Simulation summary

[DFT-PBE] WTiO5 (I4mm, tetragonal), on the lattice of SnWO5 (remark: doubtful): effective mass of electrons = 0.41 m0